{"formula": "Hf1 N2 Ti3", "sg": "Imma, No. 74", "xc": "r²SCAN", "DOS near EF (about ±0.4 eV) [states/eV per atom]": 0.457}
{"formula": "Cd1 In1 Sr1", "sg": "Imm2, No. 44", "xc": "r²SCAN", "DOS near EF (about ±0.4 eV) [states/eV per atom]": 0.389, "highest phonon frequency at q = 0 for the cell used in the calculation [cm-1]": 148.0}
{"formula": "Cd1 Ge1 O4 Pb1", "sg": "Pmc2_1, No. 26", "case": "+0.8% biaxial strain in the (100) plane", "xc": "r²SCAN", "DOS near EF (about ±0.4 eV) [states/eV per atom]": 0.098, "strain energy [meV/atom]": 0.698, "average of the two in-plane principal stresses (tension taken as positive) [GPa]": 1.014}
{"formula": "elemental chromium", "sg": "Im-3m, No. 229", "xc": "vdW-DF3-opt2", "DOS near EF (about ±0.4 eV) [states/eV per atom]": 0.748}
{"formula": "Mo3 Rh5", "sg": "Amm2, No. 38", "xc": "rev-vdW-DF2", "DOS near EF (about ±0.4 eV) [states/eV per atom]": 0.810}
{"formula": "C3 N1 Nb4", "sg": "Fmm2, No. 42", "xc": "r²SCAN", "DOS near EF (about ±0.4 eV) [states/eV per atom]": 0.632, "highest phonon frequency at q = 0 for the cell used in the calculation [cm-1]": 588.3, "ΔE_mix vs. P-6m2 NbN and P-6m2 NbC [meV/atom]": -15.96}
{"formula": "Co4 Ga3 In3 Mn2", "sg": "I4/mmm, No. 139", "xc": "rVV10", "DOS near EF (about ±0.4 eV) [states/eV per atom]": 0.630, "spin polarization near the Fermi level [%]": -12.64, "highest spin moment of any atom [μ_B]": 2.561}
{"formula": "TaNbV3Al", "sg": "R3m", "xc": "HISS", "DOS near EF (about ±0.4 eV) [states/eV per atom]": 0.755, "ΔE_mix vs. R-3m Nb2V3Al and R-3m Ta2V3Al [meV/atom]": 0.499}
{"formula": "Ba4 Pd1 Pt1 Sr6", "sg": "C2/m, No. 12", "xc": "HISS", "DOS near EF (about ±0.4 eV) [states/eV per atom]": 0.824, "ΔE_mix vs. Immm Ba2Sr3Pd and Immm Ba2Sr3Pt [meV/atom]": -1.295}
{"formula": "Ti3MoRu2", "sg": "P4/mmm", "xc": "WC", "DOS near EF (about ±0.4 eV) [states/eV per atom]": 0.685}
{"formula": "Hf2 Pt9 Ti1", "sg": "P-3m1, No. 164", "xc": "GGA-PBEsol", "DOS near EF (about ±0.4 eV) [states/eV per atom]": 0.454, "GH [GPa]": 123.4, "Young's modulus (Voigt–Reuss–Hill average) [GPa]": 319.7, "highest phonon frequency at q = 0 for the cell used in the calculation [cm-1]": 206.8, "ΔE_mix vs. Pm-3m TiPt3 and Pm-3m HfPt3 [meV/atom]": 7.128, "Poisson's ratio (Hill)": 0.296}
{"formula": "Cu8 Nb1 Ta1 Ti2", "sg": "C2/m, No. 12", "xc": "DFT-LDA", "DOS near EF (about ±0.4 eV) [states/eV per atom]": 0.453}
{"formula": "N6 Ta2 Ti1 V3", "sg": "P3m1, No. 156", "xc": "HSE", "DOS near EF (about ±0.4 eV) [states/eV per atom]": 0.202}
{"formula": "Hf1 Pd6 Ti1 Zn4", "sg": "I4/mmm, No. 139", "xc": "DFT-LDA", "DOS near EF (about ±0.4 eV) [states/eV per atom]": 0.537}
{"formula": "Co1 O8 Rh3", "sg": "R-3m, No. 166", "xc": "rVV10", "DOS near EF (about ±0.4 eV) [states/eV per atom]": 0.864, "spin polarization near the Fermi level [%]": -14.38, "highest spin moment of any atom [μ_B]": 0.559}
{"formula": "Ga2 Hf2 V1 Zn2 Zr1", "sg": "C222, No. 21", "xc": "SOGGA", "DOS near EF (about ±0.4 eV) [states/eV per atom]": 0.684}
{"formula": "Al2 Ga1 Pt3 Y6", "sg": "C2, No. 5", "xc": "HSE03", "DOS near EF (about ±0.4 eV) [states/eV per atom]": 0.677}
{"formula": "Al1 Fe8 Ga2 Zn1", "sg": "P-1, No. 2", "xc": "r²SCAN", "DOS near EF (about ±0.4 eV) [states/eV per atom]": 0.325, "spin polarization near the Fermi level [%]": -5.65, "highest phonon frequency at q = 0 for the cell used in the calculation [cm-1]": 360.7, "highest spin moment of any atom [μ_B]": 2.603, "ΔE_mix vs. C2/m Fe4GaAl and C2/m Fe4GaZn [meV/atom]": -7.077}
{"formula": "TaWMo2S8", "sg": "P3m1", "xc": "DFT-LDA", "DOS near EF (about ±0.4 eV) [states/eV per atom]": 0.183}
{"formula": "S5 Te3 V3 Zr1", "sg": "P3m1, No. 156", "xc": "r2SCAN+D3(BJ)", "DOS near EF (about ±0.4 eV) [states/eV per atom]": 0.603, "spin polarization near the Fermi level [%]": 69.75, "highest spin moment of any atom [μ_B]": 1.385}
{"formula": "Mg3 Pb4 S7", "sg": "R-3m, No. 166", "case": "+1.5% uniaxial strain along [0001]", "xc": "GGA-PBEsol", "DOS near EF (about ±0.4 eV) [states/eV per atom]": 0.053, "strain energy [meV/atom]": 1.237, "axial stress under uniaxial loading (tensile positive) [GPa]": 1.204}
{"formula": "C2 Si1 V3", "sg": "P6_3/mmc, No. 194", "xc": "HSE", "DOS near EF (about ±0.4 eV) [states/eV per atom]": 0.497}
{"formula": "PdAuNi2Sn8", "sg": "I4/mmm", "xc": "GGA-PBEsol", "DOS near EF (about ±0.4 eV) [states/eV per atom]": 0.431, "highest phonon frequency at q = 0 for the cell used in the calculation [cm-1]": 174.8, "ΔE_mix vs. P4/mmm PdNiSn4 and P4/mmm AuNiSn4 [meV/atom]": 1.838}
{"formula": "germanium diarsenide", "sg": "Pa-3, No. 205", "case": "on the lattice of SiAs2", "xc": "GGA-PBEsol", "DOS near EF (about ±0.4 eV) [states/eV per atom]": 0.279}
{"formula": "As1 O1 Ta1", "sg": "P2_1/c, No. 14", "xc": "DFT-LDA", "DOS near EF (about ±0.4 eV) [states/eV per atom]": 0.431}
{"formula": "ZrAlB4", "sg": "Pmma", "case": "2 + 2 superlattice", "xc": "r2SCAN+D3(BJ)-ATM", "DOS near EF (about ±0.4 eV) [states/eV per atom]": 0.151}
{"formula": "NiAs-type aluminum monophosphide", "xc": "GGA-PBEsol", "DOS near EF (about ±0.4 eV) [states/eV per atom]": 0.199}
{"formula": "Al1 Cu1 Mo1", "sg": "P4/nmm, No. 129", "xc": "OFR2", "DOS near EF (about ±0.4 eV) [states/eV per atom]": 0.409}
{"formula": "Fe1 Ge1 Hf1 Ru1", "sg": "F-43m, No. 216", "xc": "vdW-DF2", "DOS near EF (about ±0.4 eV) [states/eV per atom]": 0.434}
{"formula": "Pd6CuAu2Zn3", "sg": "Cmmm", "xc": "HSEsol", "DOS near EF (about ±0.4 eV) [states/eV per atom]": 0.191}
{"formula": "V3GaC2", "sg": "P63/mmc", "xc": "HSE", "DOS near EF (about ±0.4 eV) [states/eV per atom]": 0.365}
{"formula": "Bi2 Ge3 Se2 Te4", "sg": "R3m, No. 160", "xc": "rVV10", "DOS near EF (about ±0.4 eV) [states/eV per atom]": 0.263}